* moncheite (PtTe2): rev-vdW-DF2 lowest Γ-point phonon frequency excluding acoustic modes (imaginary reported as negative) 101.2 cm⁻¹
* BaSrPb2O6 (No. 99): MACE-MPA-0 (machine-learned potential) lowest Γ-point phonon frequency excluding acoustic modes (imaginary reported as negative) -74.09 cm⁻¹
* In3Ga2AlP6 (C222): PET-OMAD-S (machine-learned potential) lowest Γ-point phonon frequency excluding acoustic modes (imaginary reported as negative) 67.90 cm⁻¹
* cubic PbTiO3 (No. 221): DFT-PBE lowest Γ-point phonon frequency excluding acoustic modes (imaginary reported as negative) -181.3 cm⁻¹
* D022 TaAl3 (No. 139), +2% uniaxial strain parallel to [001]: DFT-PBE lowest Γ-point phonon frequency excluding acoustic modes (imaginary reported as negative) 148.3 cm⁻¹
* AlGaP2 (No. 115): DFT (LDA) lowest Γ-point phonon frequency excluding acoustic modes (imaginary reported as negative) 119.2 cm⁻¹, mean clamped-ion dielectric constant 9.482
* LiAuS (No. 194): DFT-PBEsol lowest Γ-point phonon frequency excluding acoustic modes (imaginary reported as negative) -39.98 cm⁻¹
* GeSi3O8 (C2), at 4 GPa: DFT-PBEsol lowest Γ-point phonon frequency excluding acoustic modes (imaginary reported as negative) 81.74 cm⁻¹
* LaY (No. 187), under 2 GPa: DFT (LDA) lowest Γ-point phonon frequency excluding acoustic modes (imaginary reported as negative) 47.97 cm⁻¹
* VPtSi (No. 216): MACE-MPA-0 (machine-learned potential) lowest Γ-point phonon frequency excluding acoustic modes (imaginary reported as negative) 211.9 cm⁻¹
* CdZnF4 (No. 65), -1% uniaxial strain parallel to [100]: DFT-PBEsol lowest Γ-point phonon frequency excluding acoustic modes (imaginary reported as negative) 22.14 cm⁻¹, mean clamped-ion dielectric constant 2.618, directionally averaged long-wavelength refractive index 1.618
* SiGe (No. 40), +1.5% [001]/[010] shear strain: MACE-MPA-0 (machine-learned potential) lowest Γ-point phonon frequency excluding acoustic modes (imaginary reported as negative) 83.55 cm⁻¹